Calculated properties

Task: estimate the DFT (r2SCAN) result for CdHg3Zn4S8 (P3m1).
Answer: hole mass (harmonic mean over directions) 0.397 m_e

Task: estimate the TASK result for Sr2AuO2Br (R-3m) (remark: doubtful).
Answer: hole mass (harmonic mean over directions) 6.960 m_e

Task: estimate the DFT-PBEsol result for ZnLaLuSiO6 (R3).
Answer: hole mass (harmonic mean over directions) 2.073 m_e, shear modulus (Hill average) 73.65 GPa, Young's modulus (Hill average) 192.9 GPa, elastic constant C11 294.9 GPa, elastic constant C12 139.1 GPa and elastic constant C13 93.66 GPa

Task: estimate the DFT (r2SCAN) result for Ba2AgAs (R-3m).
Answer: hole mass (harmonic mean over directions) 1.574 m_e

Task: estimate the AM05 result for MgCd3Hg2S6 (P3m1).
Answer: hole mass (harmonic mean over directions) 0.242 m_e

Task: estimate the HLE17 result for ZnCd2HgS4 (P-42m).
Answer: hole mass (harmonic mean over directions) 0.492 m_e

Task: estimate the r2SCAN+D3(BJ) result for BaSrSe2O8 (R-3).
Answer: hole mass (harmonic mean over directions) 2.795 m_e

Q: What does DFT (r2SCAN) give for ordered In0.8Al0.2As (Imm2)?
A: The hole mass (harmonic mean over directions) is 0.090 m_e.

Task: estimate the r2SCAN+rVV10 result for CaFeO4 (I4_1/a).
Answer: hole mass (harmonic mean over directions) 3.676 m_e and largest spin moment on one atom 1.325 μB

Task: estimate the DFT (LDA) result for Li6Au2IBr3 (C2).
Answer: hole mass (harmonic mean over directions) 0.811 m_e

Task: estimate the DFT-PBEsol result for KAcPH (P4/nmm).
Answer: hole mass (harmonic mean over directions) 0.886 m_e, shear modulus (Hill average) 23.61 GPa, Young's modulus (Hill average) 60.69 GPa, elastic constant C11 94.77 GPa and elastic constant C12 14.59 GPa

Q: What does DFT-PBEsol give for Ba3OTe2 (P-3m1)?
A: The hole mass (harmonic mean over directions) is 0.422 m_e.

Task: estimate the DFT (r2SCAN) result for InGa3Ge4O14 (R-3m) (remark: doubtful).
Answer: hole mass (harmonic mean over directions) 1.798 m_e

Task: estimate the vdW-DF3-opt2 result for Li2AuBr (Fm-3m).
Answer: hole mass (harmonic mean over directions) 0.137 m_e, elastic constant C11 84.03 GPa, elastic constant C12 3.88 GPa and elastic constant C44 -3.10 GPa

Task: estimate the mBEEF result for Ba4O3 (P-43m).
Answer: hole mass (harmonic mean over directions) 0.570 m_e

Q: What does PBEsol+U give for SrCaMo2O8 (I-4)?
A: The hole mass (harmonic mean over directions) is 2.313 m_e.